Calculated properties

compound & case & method & remark & Ir–O distance in the transition state, breaking bond [Å] & length of the forming C-O bond in the transition state [Å] & transition-state imaginary-mode wavenumber with immobile slab atoms, sign dropped [1/cm] & net Bader charge of the adsorbate at the transition state [e] & ZPE(TS) − ZPE(reactant state) [eV] \\
\hline
Ir(acac)3(ads) + O(ads) → Ir(acac)2(ads) + CH$_{3}$C(O)$_{2}$CHC(CH$_{3}$)O(ads) on Ir(100) & acac: acetylacetonate & rev-vdW-DF2 & the saddle is only one stage's, and another may be higher; DFT didn't follow the whole path & 2.06 & 2.75 & 169 & -0.95 & -0.03 \\